Simulation summary

According to BEEF-vdW, monoclinic TaMnSe5 (P2_1/m) (AFM, alternating (010) planes) has a volume per atom of 23.7 A^3/atom.